Computed values

| Formula | System | Theory | Remark | Result |
|---|---|---|---|---|
| the reaction Ru(C2H5)Cl3* + H* → RuCl3* + C2H6* on Al/Ru-terminated RuAl(110) | - | optB88-vdW//rev-vdW-DF2 | this method puts whole depositions too far uphill | reaction energy with each species adsorbed separately 0.49 eV |
| Ge(110), with one F on each top Ge atom | etch step (*Ge)GeF3 + Br(g) → *Ge• + GeBrF3(g) (Br• breaking the last Ge-Ge back bond; once the site has reacted with 2 F2), 1.36 nm² cell | RPBE//r²SCAN+rVV10 | not checked against measurements; other bonds change too; without the halogen atom's spin-orbit coupling | energy change of reaction, separated reactants to products after desorption -3.00 eV; reaction energy from the separated reactants to the adsorbed products, before desorption -2.47 eV |
| the reaction Al(iPr-amd)Cl* → Al(iPr-amd)* + Cl* on Al-terminated NiAl(100) | iPr-amd: N,N'-diisopropylacetamidinate | rev-vdW-DF2 | this method puts whole depositions too far uphill | reaction energy with each species adsorbed separately 0.05 eV |
| bond-breaking step that turns adsorbed CH3C into adsorbed CH2C plus hydrogen adatom on Hf/N-terminated HfN(100) | - | rev-vdW-DF2 | not checked against measurements | reaction energy with each species adsorbed separately -0.07 eV |
| amorphous phase of Y2O3 | reaction Y-O + HCl → Y-Cl + H-O of one molecule with one Y-O bond, at one 2.19 Å bond picked for a low transition state, with the attacked Y bonded to 6 O, and the leaving O to 3 Y at angles of 113° and 124° to the bond | r²SCAN+rVV10 | this method missed its lab check on reaction energies; a learned potential made the glass; other bonds change too; the search is unsure in glasses with a metal; the molecule falls apart with no barrier; the attacked bond doesn't fully break | ΔE_r with respect to the isolated gas molecule and the empty glass host (exothermic if < 0) -1.22 eV |
| α-cristobalite SiO2(101) with 4.9 single silanols per nm² | reaction O-AlMe(OiPr)* + OH → O-AlMe(OCMe2)* + H2O (hydrogen abstraction by a radical; following O-H* + AlMe2(OiPr) → O-AlMe(OiPr)* + CH4; the grafted Al is bonded to one O and one OH of the surface), 1.63 nm² cell | HSE06-D3(BJ)//r²SCAN+rVV10 | not checked against measurements | final-state energy with the by-product desorbed, referenced to the isolated reactants -1.12 eV; reaction energy from isolated reactants to adsorbed products (before desorption) -1.72 eV; volatile by-product desorption energy 0.60 eV |
| pristine monoclinic ZrO2(-111) | ligand transfer O* + PCl3 → O-PCl2* + Cl*, which hands Cl to a top Zr atom (originally bonded to 6 O), 1.33 nm² cell | rev-vdW-DF2//r²SCAN+rVV10 | not checked against measurements; other bonds change too | reaction energy referenced to the separated reactants -2.43 eV |
| the reaction CH3CH2CHC* → CH3CHCHC* + H* on Ir(100) | - | rev-vdW-DF2 | not checked against measurements | reaction energy with each species adsorbed separately -0.34 eV |
| the reaction Zr(CH3)Br3* → ZrBr3* + CH3* on Al-terminated D023-ZrAl3(110) | - | RPBE//rev-vdW-DF2 | this method puts whole depositions too far uphill | reaction energy with each species adsorbed separately 0.21 eV |
| the reaction HCOOH* → CHOH* + O* on Mo(321) precovered with 9.0 CO per nm² | 1.11 nm² cell | rev-vdW-DF2 | not checked against measurements; the surface itself rearranges; the layer rearranges into a higher form than its reference, and a lower one may exist; the layer has a lower arrangement that the search missed; the search may have missed a lower arrangement of the layer | reaction energy with each species adsorbed separately -0.80 eV |
| reaction CH* → C* + H* on Si-terminated tetragonal WSi2(112) precovered with 4.8 F per nm² | 1.24 nm² cell | RPBE//rev-vdW-DF2 | not checked against measurements; the surface itself rearranges | reaction energy with each species adsorbed separately 1.20 eV |
| clean (100) surface of CaO | ligand transfer O* + CCl4 → O-CCl3* + Cl*, which hands Cl to a top Ca atom (originally bonded to 5 O), 1.37 nm² cell | rev-vdW-DF2//r²SCAN+rVV10 | not checked against measurements | reaction energy referenced to the separated reactants -2.59 eV |
| amorphous Si3N4 terminated with 4.3 F atoms and 4.3 NH groups per nm² | etch step (*N)2(*NH)SiF + HF(g) + NH3(g) → (*N)(*NH)SiF2 + *NH + NH3(g) (HF breaking the Si-N back bond (to *N), with NH3 as the proton's relay), at the Si that starts bonded to F at 1.59, N at 1.69, N at 1.80 and N at 1.84 Å, whose 1.84 Å bond breaks, 1.16 nm² cell | HSE06-D3(BJ)//r²SCAN+rVV10 | not checked against measurements; its edge-sharing tetrahedra may be unusually reactive; one patch of a glass that a learned potential made; one site of one small amorphous model; the surface is metastable, as it has a lower form | ΣE(isolated products) − ΣE(isolated reactants) -2.17 eV; reaction energy from separated reactants to adsorbed products -2.66 eV; desorption energy E_des of the volatile product 0.49 eV |
| CH3OH* → CH3* + OH* on the Rh(111) surface with 1.9 (Cp) nm⁻² preadsorbed | 1.57 nm² cell | optB88-vdW//rev-vdW-DF2 | not checked against measurements | reaction energy with each species adsorbed separately -0.20 eV |
| amorphous phase of As2Se3 | reaction As-Se + HCl → As-Cl + H-Se of one molecule with one As-Se bond, at one 2.4 Å bond picked as typical, with the attacked As bonded to 3 Se, and the leaving Se to 1 Se and 1 As at an angle of 97° to the bond | r²SCAN+rVV10 | this method missed its lab check on reaction energies; a learned potential made the glass; includes a lasting rearrangement of the glass | ΔE_r with respect to the isolated gas molecule and the empty glass host (exothermic if < 0) 0.30 eV |
| amorphous phase of SnO2 | reaction Sn-O + HBr → Sn-Br + H-O of one molecule with one Sn-O bond, mean over 3 typical bonds | PBE0-D3(BJ) on r²SCAN+rVV10 geometries | the same calculation in r2SCAN+rVV10 missed its lab check on reaction energies; a learned potential made the glass; the search is unsure in glasses with a metal; many such bonds gave no path; at some sites it includes a lasting rearrangement of the glass | ΔE_r with respect to the isolated gas molecule and the empty glass host (exothermic if < 0) 1.88 eV |